First-principles data

| Compound | Functional | Result |
|---|---|---|
| cubic Ag(110)/orthorhombic WTe2(001) interface, coincidence cell 2 | r2SCAN+rVV10 | work of separation 0.880 J/m²; shortest distance across 2.73 Å; contact potential -0.426 eV |
| Fm-3m LiBr(110) on I-42d CuGaSe2(110) | r2SCAN+rVV10 | work of separation 0.599 J/m²; shortest distance across 2.54 Å; interface dipole -0.764 eV |
| rhombohedral RbLuSe2(0001)/cubic BaSnO3(100) interface | r2SCAN+rVV10 | work of separation 0.718 J/m²; shortest distance across 2.90 Å; interface dipole -2.98 eV |
| orthorhombic LaLuO3(100)/cubic ZnSe(110) interface | r2SCAN+rVV10 | work of separation 1.20 J/m²; shortest distance across 1.93 Å; interface dipole -0.997 eV |